CaLa$_3$Au$_2$ (Pmc2$_1$, #26) by DFT-r2SCAN → unscreened Drude plasma energy 2.30 eV, lowest unscreened intraband plasma energy over electric-field directions 1.99 eV, energy of the lowest-lying plasmon 11.02 eV, plasmonic quality factor −ε$_1$/ε$_2$ at 633 nm 0.48, solar-weighted absorptance of an optically thick sample 40 %, visible light transmittance of a 10 nm film 31 %
AuInS (P21/c) by DFT-r2SCAN → modulus of rigidity (G) 23.6 GPa, elastic modulus 62.3 GPa, Poisson's ratio 0.32, density ρ 8.22 g cm⁻³, K 37.1 GPa, elastic anisotropy index Aᵁ 4.6
K$_2$AgP$_4$O$_{12}$ (Cc, #9) by DFT-r2SCAN → nearest-neighbour P–O distance 1.47 Å, nearest-neighbour Ag–O distance 2.12 Å, nearest-neighbour K–O distance 2.70 Å
Pb(HF$_2$)$_2$ (Fddd, #70) by DFT-r2SCAN → energy above the convex hull 0.0 meV atom⁻¹, atomisation energy per atom 3.64 eV atom⁻¹, density ρ 5.22 g cm⁻³, formation energy per atom including spin-orbit coupling -2.006 eV atom⁻¹